DFT results

rev-vdW-DF2 run on the sublimation 1/2 Ga2(OtBu)6(s) → GaC12H27O3(g), molecular crystal, space group P-1, 1 formula unit per primitive cell, hypothetical packing copied from the In analogue, an ordered model of a disordered crystal (remark: this method missed its lab check on differences between like compounds) finished: change in zero-point energy on sublimation = -4.1 kJ/mol
LC-ωPBE-D3(BJ)/SMD//B3LYP-D4 run on NH2OH + Ti(OH)3(NHTi(OH)3) → Ti(OH)3(ONH2) + Ti(OH)3(NH2) (in water), in pure water, 1 M undissociated molecules, continuum solvation only (remark: checked against only a few measurements) finished: Gibbs energy of reaction at 25 °C = -102.0 kJ/mol
B3LYP-D4/C-PCM run on second intermediate in the aqueous cleavage of the Si-N bond of Si(NH2)3-NHSiH3 (a cluster model of silicon nitride) by water (helped by ethylenediamine), 3 further explicit waters, etchant at 1 mol/L, associative path; at this point: adduct finished: Si-N distance (bond to the leaving group) = 1.772 Å, Si-O distance (new bond) = 1.846 Å, angle between the new bond and the bond to the leaving group = 90 degrees
RPBE-D3//r2SCAN+rVV10 run on adsorbed BCl3 on clean GaAs(110), molecular adsorption, coverage 0.74 nm⁻² (remark: the same calculation in r2SCAN+rVV10 missed its lab check) finished: adsorption energy (negative if bound) = -0.89 eV
r²SCAN run on Ta in Im-3m, coherent twin boundary with (112) as the twin plane, laterally shifted from the ideal geometry, under 2% biaxial tension in the fault plane (remark: not checked against measurements) finished: fault energy = 248 mJ/m²
r2SCAN+rVV10 run on acetone adsorbed on bare Ru(0001), molecular adsorption, coverage 0.99 nm⁻² finished: shortest bond from adsorbate O to surface Ru = 2.13 Å, shortest bond from adsorbate C to surface Ru = 2.12 Å, largest change in C-O bond length on adsorption = 0.190 Å, largest change in C-H bond length on adsorption = 0.013 Å
GGA-PBEsol run on polar orthorhombic (Pca21) ZrO2 with Gd on 6.25% of the cation sites and compensating vacancies on 1.56% of the O sites, (111) film at +1% biaxial strain, one quasi-random Zr30Gd2O63 cell, uniform polarization reversal through the tetragonal structure (remark: the same calculation in r2SCAN+rVV10 missed its lab check; the tetragonal structure is distorted; real films switch at far lower fields) finished: intrinsic coercive field from the path's steepest slope (forward) = 7.6 MV/cm, intrinsic coercive field from the path's steepest slope (backward) = 5.4 MV/cm
r²SCAN run on interstitial H in a TaN(001)/a-HfO2/TaN(001) stack, N = 8.0×10¹³ cm⁻², 2.1 Å from the electrode's outermost plane at interface 1 (remark: one site in one model) finished: number of Bader electrons that the electrode gains from the defect = -0.16, length of the H atom's shortest bond, to Ta = 2 Å, Bader charge of the H atom = -0.59 e